Computed values

Calculations on interstitial O in wurtzite GaN [P63mc] (charge -1, spin 1/2, about Cs symmetry, nucleus: Ga with 4 N at 1.83 to 1.97 Å, 1.83 Å from the atom with the most spin) with HSE06 (remark: this charge is never the stable one; the isotropic part lacks core polarization) yield a smallest-magnitude principal value of the ⁶⁹Ga hyperfine tensor of -83.7 MHz, an intermediate-magnitude principal value of the ⁶⁹Ga hyperfine tensor of -94.6 MHz and a largest-magnitude principal value of the ⁶⁹Ga hyperfine tensor of -95.4 MHz.